DFT results

Task: estimate the r²SCAN+rVV10 result for tetrakis(dimethylamido)hafnium adsorbed on a full inhibitor layer of pentanenitrile (bound by BuCN → C5H8N* + ½ H2; 2.5 per nm²) on clean Ru(0001) surface (1.57 nm² cell).
Answer: shortest distance from the molecule's H to the surface's Ru 2.69 Å, height of the precursor's Hf above the undisturbed layer's top heavy atom 3.0 Å and net Bader charge of the adsorbed molecule 0.01 e